Computed values

[r2SCAN+rVV10] La4PtTe3 (space group Cmmm): second-order elastic constant C44 = 18.0 GPa, second-order elastic constant C55 = 44.4 GPa, second-order elastic constant C66 = 20.2 GPa
[r²SCAN] La6Mg5In (space group Cmmm): second-order elastic constant C44 = 36.5 GPa, second-order elastic constant C55 = 36.5 GPa, second-order elastic constant C66 = 8.6 GPa
[r2SCAN+rVV10] RbBaUS4 (space group I4mm): second-order elastic constant C11 = 106 GPa, second-order elastic constant C12 = 13.4 GPa, second-order elastic constant C13 = 24.6 GPa, second-order elastic constant C33 = 85.4 GPa, second-order elastic constant C44 = 10.0 GPa, second-order elastic constant C66 = 15.4 GPa
[r²SCAN] Ti5Ir (space group Cmmm): second-order elastic constant C44 = 36.7 GPa, second-order elastic constant C55 = 43.6 GPa, second-order elastic constant C66 = 70.5 GPa
[r²SCAN] TiNbGe2Sb2 (space group P4mm): second-order elastic constant C11 = 216 GPa, second-order elastic constant C12 = 76.9 GPa, second-order elastic constant C13 = 59.7 GPa, second-order elastic constant C33 = 246 GPa, second-order elastic constant C44 = 89.2 GPa, second-order elastic constant C66 = 114 GPa
[r²SCAN] BaCaTi2O6 (space group Amm2): second-order elastic constant C44 = 75.0 GPa, second-order elastic constant C55 = 82.2 GPa, second-order elastic constant C66 = 103 GPa
[r²SCAN] La8Ir4Au (space group R-3m): second-order elastic constant C11 = 77.8 GPa, second-order elastic constant C12 = 34.1 GPa, second-order elastic constant C13 = 23.1 GPa, second-order elastic constant C33 = 31.2 GPa, second-order elastic constant C44 = 12.7 GPa, second-order elastic constant C14 = -1.7 GPa
[r²SCAN] ZnGaCr4S8 (space group F-43m): second-order elastic constant C11 = 131 GPa, second-order elastic constant C12 = 63.7 GPa, second-order elastic constant C44 = 51.6 GPa
[r2SCAN+rVV10] C22H12MnO8 (space group P-1): second-order elastic constant C11 = 35.1 GPa, second-order elastic constant C12 = 29.2 GPa, second-order elastic constant C13 = 38.6 GPa, second-order elastic constant C22 = 80.7 GPa, second-order elastic constant C23 = 54.5 GPa, second-order elastic constant C33 = 110 GPa
[r2SCAN+U] Ba2SrCr2O6 (space group I4/mmm): second-order elastic constant C11 = 225 GPa, second-order elastic constant C12 = 99.1 GPa, second-order elastic constant C13 = 56.7 GPa, second-order elastic constant C33 = 174 GPa, second-order elastic constant C44 = 42.6 GPa, second-order elastic constant C66 = 104 GPa
[r²SCAN] La5ScAg6 (space group Immm): second-order elastic constant C44 = 18.0 GPa, second-order elastic constant C55 = 11.8 GPa, second-order elastic constant C66 = 20.8 GPa
[r²SCAN] CaRhSn (space group Pnma): second-order elastic constant C44 = 42.4 GPa, second-order elastic constant C55 = 28.0 GPa, second-order elastic constant C66 = 21.3 GPa
[r²SCAN] CoNiSn2 (space group P2/m): second-order elastic constant C46 = -1.5 GPa
[r²SCAN] SmCd2 (space group P6/mmm): second-order elastic constant C11 = 128 GPa, second-order elastic constant C12 = 39.1 GPa, second-order elastic constant C13 = 38.9 GPa, second-order elastic constant C33 = 59.4 GPa, second-order elastic constant C44 = 25.4 GPa
[r²SCAN] NiRh2Ir8 (space group C2/m): second-order elastic constant C46 = 1.2 GPa
[r²SCAN] MgGaAs (space group C2): second-order elastic constant C11 = 85.1 GPa, second-order elastic constant C12 = 40.2 GPa, second-order elastic constant C13 = 36.0 GPa, second-order elastic constant C22 = 117 GPa, second-order elastic constant C23 = 21.5 GPa, second-order elastic constant C33 = 95.4 GPa